Simulation summary

crystal; space group; case; method; distance from the Mn atom to its nearest neighbour, P (charge +1) [Å]; displacement of the Mn atom from the lattice site (charge +1) [Å]; distance from the Mn atom to its nearest neighbour, P (charge 0) [Å]; displacement of the Mn atom from the lattice site (charge 0) [Å]; distance from the Mn atom to its nearest neighbour, P (charge -1) [Å]; displacement of the Mn atom from the lattice site (charge -1) [Å]
ordered Ga0.75Al0.25P; No. 215; manganese-on-gallium substitution, ordered alloy; DFT (r2SCAN); 2.31; 0.05; 2.36; 0.00; 2.40; 0.01